Simulation summary

At the DFT (r2SCAN) level, Mg4SnGe (R-3m) (at 300 K) shows a frequency below which phonons contribute 50% of κL in 100 nm grains of 82 1/cm and a frequency below which phonons contribute 90% of κL in 100 nm grains of 212 1/cm.
According to r2SCAN + spin-orbit coupling, n-type carriers in KAg2PS4 (I-42m) has a (S²σ/τ)_max at T = 600 K subject to abs(S) ≥ 100 μV/K of 5.7 ×10¹⁰ W/(m K² s) and a (S²σ/τ)_max at T = 900 K subject to abs(S) ≥ 100 μV/K of 14 ×10¹⁰ W/(m K² s).
At the DFT (r2SCAN) level, AgCuAl2O4 (P-6m2) (remark: signs depend on the cell's orientation) shows a piezoelectric strain tensor component d22 of 0.1 pC/N.
At the DFT (r2SCAN) level, Ta4AlC3 MAX phase shows a ΔSC of 0.41 meV, a relative width of the superconducting gap distribution of 33 %, a London penetration length of 70 nm, a coherence length of 140 nm, a phonon-enhanced Sommerfeld coefficient of 10 mJ/(K² mol of formula units) and a density of states at the Fermi level for both spins of 0.34 per eV per atom.
According to HSE06 + spin-orbit coupling, positive charge carriers (holes) in AgCuIn2S4 (I-4) has a Seebeck coefficient α for a doping density of 1e+18/cm³ at 900 K of 749 μV/K, a Seebeck coefficient α for a doping density of 1e+19/cm³ at 900 K of 555 μV/K, a Seebeck coefficient α for a doping density of 1e+20/cm³ at 900 K of 358 μV/K and a Seebeck coefficient α for a doping density of 1e+21/cm³ at 900 K of 170 μV/K.
At the PBEsol + spin-orbit coupling level, SrRh2Sn2 (P4/nmm) shows an electron–phonon mass-enhancement parameter λ of 0.40, a partial λ of the lowest three phonon branches relative to λ_tot of 40 %, a Tc of 0.16 K, an anisotropic superconducting transition temperature of 0.19 K, a McMillan Tc of 0.19 K and an Allen-Dynes superconducting critical temperature of 0.19 K.
At the r2SCAN + spin-orbit coupling level, positive charge carriers (holes) in K2Al2O3F2 (C2/m) shows a Seebeck coefficient α for a doping density of 1e+18/cm³ at 600 K of 734 μV/K, a Seebeck coefficient α for a doping density of 1e+19/cm³ at 600 K of 536 μV/K, a Seebeck coefficient α for a doping density of 1e+20/cm³ at 600 K of 338 μV/K and a Seebeck coefficient α for a doping density of 1e+21/cm³ at 600 K of 141 μV/K.
According to r2SCAN+U, Ca2FeAsO6 (P4mm) (remark: has imaginary modes; without LO-TO splitting) has a highest phonon wavenumber at q = 0 (without LO–TO splitting) of 815 1/cm.